First-principles data

Formula & Case & Functional & Remark & Smallest bond length d(Al–N) [Å] & Longest Al–N bond length [Å] & Al(surface)-Cl(adsorbate) bond distance [Å] \\
\hline
bare AlN (10$\bar{1}$0) substrate & surface Al atom (bonded to 3 N, and to Cl of the adsorbate; level with the adsorbate-free surface's top heavy atom; one of 2 alike) beside the adsorbed product of the step Si2Cl6 → SiCl3* + SiCl3* (SiCl3 = trichlorosilyl), coverage = 1.08/nm2 & r2SCAN+rVV10 & the product may have lower forms & 1.79 & 1.87 & 2.34 \\